When Mg$_2$SiO$_4$ in Cmc2$_1$ is calculated with DFT-r2SCAN, the bulk modulus K is 190 GPa. Measurements on Mg2SiO4 (Pnma) find a bulk modulus of 128.6 GPa (300 K, adiabatic).

We ran r2SCAN+rVV10 on Zn$_2$Pt$_2$Ca in I4/mmm and found that its bulk modulus K is 109 GPa.

We ran r2SCAN+rVV10 on K2GeTe5 in I4/mcm and found that its bulk modulus K is 21 GPa.

When Ni4ScSb3O12 in P1 is calculated with r2SCAN+U+rVV10, the bulk modulus K is 146 GPa.

When Al$_3$Co$_3$Si in R-3m is calculated with DFT-r2SCAN, the bulk modulus K is 173 GPa.

We ran r2SCAN+rVV10 on Sm$_2$SeS$_2$ in Immm and found that its bulk modulus K is 55 GPa.

We ran DFT-r2SCAN on Au$_2$Pt$_3$ in R-3m and found that its bulk modulus K is 221 GPa.

When stannite HgCu$_2$GeTe$_4$ in I-42m is calculated with r2SCAN+rVV10, the bulk modulus K is 55 GPa.

When Li3BaAg in P63/mmc is calculated with r2SCAN+rVV10, the bulk modulus K is 18 GPa.

We ran DFT-r2SCAN on AgIr$_{17}$Mg$_{36}$ in P4/mmm and found that its bulk modulus K is 82 GPa.

We ran r2SCAN+U on CsCuS$_2$O$_8$ in C2/m and found that its bulk modulus K is 36 GPa.

When D03 Mg$_3$La is calculated with DFT-r2SCAN, the bulk modulus K is 38 GPa.

When FeB-type CuEu is calculated with r2SCAN+rVV10, the bulk modulus K is 41 GPa.

We ran DFT-r2SCAN on Zn$_2$PdBa$_3$ in C2/m and found that its bulk modulus K is 17 GPa.

We ran r2SCAN+rVV10 on SnPOF$_7$ in Pbca and found that its bulk modulus K is 13 GPa.

We ran DFT-r2SCAN on MgP4 in P21/c and found that its bulk modulus K is 64 GPa.

When Pt$_3$Sc$_2$Sr in P4/mmm is calculated with DFT-r2SCAN, the bulk modulus K is 104 GPa.

We ran DFT-r2SCAN on Al$_2$Nb$_4$C in Fd-3m and found that its bulk modulus K is 196 GPa.

When HfAuAl in P-6m2 is calculated with DFT-r2SCAN, the bulk modulus K is 146 GPa.

When T′-La2PdO4 in I4/mmm is calculated with r2SCAN+rVV10, the bulk modulus K is 144 GPa.

We ran DFT-r2SCAN on Al$_2$Ca$_5$Si$_3$O$_{14}$ in C2/c and found that its bulk modulus K is 172 GPa.

We ran DFT-r2SCAN on TaZrB$_4$ in P6/mmm and found that its bulk modulus K is 278 GPa.

When CeRbTe$_2$ in R-3m is calculated with r2SCAN+rVV10, the bulk modulus K is 29 GPa.

We ran DFT-r2SCAN on Hf$_5$Sc$_5$Si$_6$ in Amm2 and found that its bulk modulus K is 110 GPa.

We ran DFT-r2SCAN on Cu2NiSnO4 in P2/m and found that its bulk modulus K is 148 GPa.

When SnZnAsP in I2$_1$2$_1$2$_1$ is calculated with DFT-r2SCAN, the bulk modulus K is 68 GPa.

We ran DFT-r2SCAN on CdCu$_2$SiSe$_2$S$_2$ in C2 and found that its bulk modulus K is 74 GPa.

When Al$_2$TaHf$_3$C$_2$ in P3m1 is calculated with DFT (LDA), the bulk modulus K is 165 GPa.

When Pt4SeS3 in P-4m2 is calculated with r2SCAN+rVV10, the bulk modulus K is 142 GPa.

When In$_2$Ca$_3$O$_6$ in Pmc2$_1$ is calculated with DFT-r2SCAN, the bulk modulus K is 125 GPa.

When PdZnF$_6$ in R-3 is calculated with r2SCAN+rVV10, the bulk modulus K is 52 GPa.

We ran r2SCAN+rVV10 on In15Ge16ReTe48 in C2 and found that its bulk modulus K is 27 GPa.